{"formula": "reaction BH3* + F* → BH2* + HF* on Ir(211) precovered with 12.8 F per nm²", "case": "1.09 nm² cell", "xc": "rev-vdW-DF2", "remark": "this method missed its lab check on clean surfaces' barriers; a bond is so stretched that an adsorbate may be little more than its pieces; the layer rearranges into a higher form than its reference, and a lower one may exist; an adsorbed state may be short-lived", "transition-state energy relative to the separately adsorbed products [eV]": 1.79}